AgAuF4 in I4/mcm by hybrid DFT (HSE06) → calculated least direct gap 2.53 eV
trivanadium heptoxide in I-4, tetragonal by DFT-PBE → calculated least direct gap 0.09 eV
Mn4Sr3O9 in P-6m2, hexagonal by r²SCAN+U → calculated least direct gap 1.01 eV
cubic RbCdF3 in Pm-3m by hybrid DFT (HSE06) → calculated least direct gap 7.00 eV
Rb2SbCl6 in I4_1/amd, tetragonal by HSEsol → calculated least direct gap 0.96 eV, density 3.14 g/cm³, energy above competing phases -1 meV/atom
ZnPb2F6 in I4/mmm, tetragonal by hybrid DFT (HSE06) → calculated least direct gap 6.09 eV, density 7.76 g/cm³, energy above competing phases 40 meV/atom
LiBiF4 in I41/a by hybrid DFT (HSE06) → calculated least direct gap 6.54 eV, density 6.16 g/cm³, energy above competing phases -13 meV/atom
AlNaS2 in I4/mcm, tetragonal by r²SCANh → calculated least direct gap 4.82 eV, density 2.38 g/cm³, energy above competing phases 44 meV/atom
hexagonal lanthanum oxysulfide in P-3m1, trigonal by hybrid DFT (HSE06) → calculated least direct gap 4.45 eV
Be3MgS4 in I-42m, tetragonal by r²SCAN+rVV10 → calculated least direct gap 3.50 eV
CuYTe2 in P3m1, trigonal by hybrid DFT (HSE06) → calculated least direct gap 2.12 eV
K3OI in Pm-3m by r²SCAN+rVV10 → calculated least direct gap 1.58 eV
Mg2(OH)4·7H2O in P2, monoclinic by r²SCAN+rVV10 → calculated least direct gap 4.49 eV
Co2WTiGe2 in I-42d, tetragonal by hybrid DFT (HSE06) → calculated least direct gap 1.73 eV
Y2RbF7 in Cmmm, orthorhombic by hybrid DFT (HSE06) → calculated least direct gap 8.77 eV, density 3.78 g/cm³, energy above competing phases -2 meV/atom
Ca3BeSiN4 in C2 by DFT (r2SCAN) → calculated least direct gap 2.87 eV
Ca2BrClF2 in P4mm, tetragonal by hybrid DFT (HSE06) → calculated least direct gap 6.76 eV
Tl2SnBr6 in Fm-3m by HSEsol → calculated least direct gap 2.14 eV, calculated band gap with spin-orbit coupling 2.03 eV, density 5.95 g/cm³, energy above competing phases 10 meV/atom
germanium(IV) sulfide in Pmc2_1, orthorhombic by DFT-PBE → calculated least direct gap 1.26 eV
FeMnF4 in Pm, monoclinic by r²SCAN+U → calculated least direct gap 2.49 eV
ZnMgLi2P2 in I-42d, tetragonal by r²SCANh → calculated least direct gap 2.16 eV, density 2.75 g/cm³
Li2Se in P63mc by hybrid DFT (HSE06) → calculated least direct gap 4.09 eV
CuTaSe2 in P63mc by hybrid DFT (HSE06) → calculated least direct gap 1.52 eV
CrSrHO2 in P4/mmm, tetragonal by hybrid DFT (HSE06) → calculated least direct gap 2.69 eV
B-type ytterbia by r²SCAN+rVV10 → calculated least direct gap 0.50 eV [expt.: Yb2O3 (Ia-3): band gap = 4.8 eV]
monoclinic yttrium oxyhydroxide by hybrid DFT (HSE06) → calculated least direct gap 5.84 eV
Ag3TaSe4 in I-42m by hybrid DFT (HSE06) → calculated least direct gap 2.30 eV
HfSO7Te in P3, trigonal by hybrid DFT (HSE06) → calculated least direct gap 6.26 eV
LaBaKI6 in P312, trigonal by hybrid DFT (HSE06) → calculated least direct gap 4.51 eV
lithium hydroxide in P4/nmm, tetragonal by hybrid DFT (HSE06) → calculated least direct gap 5.82 eV, density 1.41 g/cm³, energy above competing phases -80 meV/atom [expt.: density = 1.5 g/cm³ (298 K)]
YAgCs2I6 in Fm-3m, cubic by hybrid DFT (HSE06) → calculated least direct gap 3.69 eV
Na4HgP2 in R-3m by hybrid DFT (HSE06) → calculated least direct gap 1.82 eV, calculated band gap with spin-orbit coupling 1.54 eV